Calculated properties

Q: What does LAK on r2SCAN geometries give for a metal with a share of the trapped electrons at interstitial H (charge -1; with two electrons trapped on metals) in amorphous phase of In-Ga-Zn-O with 1:1:4 cation stoichiometry (remark: such values missed their lab check, which had only other elements; a learned potential made the glass; some sites may ionize in a larger cell; some sites aren't minima in HSE06; some sites include a lasting rearrangement of the glass; most sites are probably less stable than at charge +1)?
A: The average magnitude of C_Q = e²qQ/h for ¹¹⁵In over 16 sites where the species is In is 310 MHz, the smallest absolute ¹¹⁵In quadrupole coupling constant C_Q among 16 sites where the atom is In is 172 MHz, the largest ¹¹⁵In NMR quadrupolar coupling magnitude C_Q among 16 sites where the atom in question is indium is 485 MHz, the ¹¹⁵In C_Q magnitude std. dev. (1σ, 16 In sites) is 100 MHz, the mean magnitude of the ¹¹⁵In quadrupolar coupling constant C_Q over the 8 sites coordinated by 3 O is 338 MHz and the mean magnitude of the ¹¹⁵In quadrupolar coupling constant C_Q over the 7 sites coordinated by 4 O is 292 MHz.